Calculated properties

CaSc2O4(100) surface (Pnma) by r²SCAN+rVV10 => specific surface energy 1.54 J/m²
TiW3 (Fm-3m) by DFT (PBEsol) => magnetization M 0.00 μ_B/atom
K2B4N5H (Pnma) by DFT (r2SCAN) => volume per atom 13.8 Å3/atom
ZrTi4MoO13 (C2/m) by r²SCAN+rVV10 => ΔHf -3.14 eV/atom
Cs2La3BiTe4 (Immm) by r²SCAN+rVV10 => volume per atom 41.4 Å3/atom
MnZn2P2 (P-3m1) by DFT (r2SCAN) => shear modulus 38 GPa, Young modulus 99 GPa
Cu7Ga8Se16(100) surface (P-4) by DFT (r2SCAN) (remark: on the first side of (100), with the saddle 0.12 eV below the gas) => activation barrier Ea for dissociative adsorption of H2O(g) calculated with the r2SCAN functional 0.00 eV
Ba2InPaO6 (R-3) by DFT (r2SCAN) => density ρ 7.44 g/cm3, formation energy ΔEcp relative to the most competing phases -64 meV per atom, cohesive energy of the solid 6.14 eV/atom